Simulation summary

- CNb₂S (#44): SevenNet-0 (machine-learned potential) formation energy per atom -0.58 eV atom⁻¹
- Mo₂Si₄WZr (#25): RPBE (remark: doubtful: it includes the strain energy of another functional's geometry) formation energy per atom -0.19 eV atom⁻¹
- In4Ga4N3As5 (P3m1): MACE-MPA-0 (machine-learned potential) formation energy per atom -0.04 eV atom⁻¹
- CdMnSe2 (Cm): DFT (LDA) (remark: doubtful: it includes the strain energy of another functional's geometry) formation energy per atom -0.26 eV atom⁻¹
- GaInS₃ (#148): DFT (PBE) formation energy per atom -0.51 eV atom⁻¹
- GdNi₉Si₄ (#140): PBE+U formation energy per atom -0.58 eV atom⁻¹
- Bi₅Sb₃Te₁₂ (#6): PET-OMAD-S (machine-learned potential) formation energy per atom -0.15 eV atom⁻¹
- O₈Si₂SnTi (#47): MACE-MPA-0 (machine-learned potential) formation energy per atom -2.48 eV atom⁻¹
- AuINSc (#160): DFT (LDA) formation energy per atom -0.87 eV atom⁻¹
- W3Fe (R-3m): DFT (LDA) formation energy per atom 0.14 eV atom⁻¹
- Sb2Ga3AlP6 (P1): PET-OMat-S (machine-learned potential) formation energy per atom -0.17 eV atom⁻¹
- HgInPt (#156), P3m1-type order, 33% pairs of dissimilar atoms: DFT (LDA) (remark: doubtful: it includes the strain energy of another functional's geometry) formation energy per atom -0.25 eV atom⁻¹